Computed values

## TaNaOCl4 in C2, no. 5, -2.4% biaxial strain parallel to (100)
rVV10 results
computed energy band gap: 2.65 eV

## PdSrF6 in Fm-3m, no. 225
mBEEF results
computed energy band gap: 2.97 eV